Simulation summary

Y2CuAl3 (P63/mmc) by DFT (r2SCAN) => bulk modulus 86 GPa